Computed values

DFT (LDA) predicts that antifluorite dimagnesium carbide (+2.25% biaxial strain parallel to (110)) has a total energy per atom referenced to zero strain of 9.172 meV/atom and an average in-plane normal stress (+ tensile, − compressive) of 4.873 GPa.
DFT (r2SCAN) gives cubic aluminum phosphide (-3% biaxial strain parallel to (111)) a total energy per atom referenced to zero strain of 24.45 meV/atom and an average in-plane normal stress (+ tensile, − compressive) of -6.588 GPa.
DFT (r2SCAN) gives BaAu2SiTe3Se (P1) (+1.6% uniaxial strain along [100], other dimensions held) a total energy per atom referenced to zero strain of 0.916 meV/atom and a stress along the uniaxial loading direction (positive for tension) of 0.558 GPa.
DFT (r2SCAN) gives trigonal AsNOTh2 (P3m1) (+1% biaxial strain parallel to (0001)) a total energy per atom referenced to zero strain of 2.920 meV/atom and an average in-plane normal stress (+ tensile, − compressive) of 2.290 GPa.
r2SCAN+rVV10 predicts that monoclinic Ge2Se3Sn2Te (Pm) (under uniaxial strain of +3% in the [010] direction) has a total energy per atom referenced to zero strain of 3.576 meV/atom and a stress along the uniaxial loading direction (positive for tension) of 1.410 GPa.
PET-OMAD-S (machine-learned potential) gives rhombohedral AlInSb2 (R3m) (-0.75% biaxial strain parallel to (0001)) a total energy per atom referenced to zero strain of 1.153 meV/atom and an average in-plane normal stress (+ tensile, − compressive) of -0.746 GPa.
PET-MAD-S 1.6 (machine-learned potential) predicts that rhombohedral Ag3AuSe2 (R32) (under uniaxial strain of +1% in the [11-20] direction) has a total energy per atom referenced to zero strain of 1.829 meV/atom and a stress along the uniaxial loading direction (positive for tension) of -0.020 GPa.
MACE-MPA-0+D3(BJ) (machine-learned potential) gives triclinic AsGe2P2SbZn2 (P1) (ε_biax = +2.4% in the (001) plane, all other strains zero) a total energy per atom referenced to zero strain of 12.30 meV/atom and an average in-plane normal stress (+ tensile, − compressive) of 3.474 GPa.
PET-OMat-S (machine-learned potential) predicts that orthorhombic BeCl3Rb (Cmc21) (under uniaxial strain of +2.4% in the [001] direction) has a total energy per atom referenced to zero strain of 1.284 meV/atom and a stress along the uniaxial loading direction (positive for tension) of 0.580 GPa.
DFT (r2SCAN) predicts that hexagonal GeSi (P-6m2) (+1% biaxial strain parallel to (0001)) has a total energy per atom referenced to zero strain of 2.672 meV/atom and an average in-plane normal stress (+ tensile, − compressive) of 2.104 GPa.
r2SCAN+SOC predicts that orthorhombic GeO8SiSr4 (F222) (shear strain of +2.25% between the [100] and [001] directions) has a total energy per atom referenced to zero strain of 0.660 meV/atom and a shear stress σs of 0.606 GPa.
DFT (r2SCAN) predicts that 10H-ZnS (P63mc) (-0.75% biaxial strain in the (11-20) plane) has a total energy per atom referenced to zero strain of 0.966 meV/atom and an average in-plane normal stress (+ tensile, − compressive) of -1.052 GPa.
CHGNet 0.3.0 (machine-learned potential) predicts that orthorhombic AlBN2 (Pmc21) (-1% biaxial strain parallel to (001)) has a total energy per atom referenced to zero strain of 2.138 meV/atom and an average in-plane normal stress (+ tensile, − compressive) of -4.026 GPa.
AM05 predicts that alpha-magnesium (-3.6% [11-20] uniaxial strain, lateral dimensions fixed) (remark: doubtful) has a total energy per atom referenced to zero strain of 6.330 meV/atom.
Stillinger-Weber (force field) predicts that rhombohedral Cd4HgTe5 (R3m) (shear strain of +4.5% between the [11-20] and [0001] directions) has a total energy per atom referenced to zero strain of 3.632 meV/atom and a shear stress σs of 0.759 GPa.
WC predicts that tetragonal Ba2FInO3 (P4/nmm) (+1% biaxial strain parallel to (001)) has a total energy per atom referenced to zero strain of 1.708 meV/atom and an average in-plane normal stress (+ tensile, − compressive) of 1.560 GPa.